DFT results

| compound | space group | system | method | remark | result |
|---|---|---|---|---|---|
| O3Y2 | Ia-3, no. 206 | bixbyite structure, shear on (011) along [100], other stress components relaxed | DFT-PBEsol | - | shear stress (true) at 1.4% applied shear strain 1.02 GPa; shear stress (true) at 3.5% applied shear strain 2.55 GPa; shear stress (true) at 7% applied shear strain 5.05 GPa; shear stress (true) at 10.5% applied shear strain 7.47 GPa; shear stress (true) at 14% applied shear strain 9.74 GPa; shear stress (true) at 17.5% applied shear strain 11.8 GPa |
| substitutional C on the O site near the amorphous Al2O3/bixbyite In2O3(001) interface | - | in bixbyite In2O3, 2.5 Å from interface 1 | hybrid DFT (HSE06) | one site in one model; the defect moves or rebonds away from this site; includes a wider rearrangement of the stack; an unsure charge correction; this method missed its lab check | ε(+6/+2) above EV of bixbyite In2O3 2.26 eV |
| CdTe | - | H_i–V_Te complex, ground-state structure at each charge state q | hybrid DFT (HSE06) | a charge isn't stable at this strain; not checked against measurements | CTL (+1/-1) referenced to the valence band edge, cell volume changed hydrostatically by +1.5% 1.549 eV; ε(+1/-1) − E_VBM at +2% (001) biaxial strain, lowest-energy orientation 1.436 eV; (+1/-1) charge transition level above the VBM at +1% strain under uniaxial stress along [110], most favorable defect orientation 1.469 eV |
| gas-phase dissociative ionization e⁻ + CoCp(thf) → CoCp⁺ + THF + 2 e⁻ | - | thf: tetrahydrofuran | r²SCAN-D4//ωB97X-D3(BJ) | not checked against measurements | thermodynamic threshold (T = 0 K) 7.94 eV |